DFT results

PBEsol+DMFT at 600 K, paramagnetic run on Ag2MnI4 [I-42m, #121] finished: largest instantaneous local moment along one axis by DMFT = 4.87 μB, paramagnet's largest lasting local moment along one axis by DMFT = 4.9 μB, gap of the paramagnet by DMFT = 2.9 eV
r²SCAN+D4 run on ZrOSe [P3m1] finished: density = 5.67 g/cm³, energy above competing phases = 225 meV/atom
PBEsol run on Pb2Th5O12 [C2/m, #12] finished: density = 9.60 g/cm³
HSE06 run on CuFeGe2N4 [Pc, #7] finished: energy of formation = -0.04 eV per atom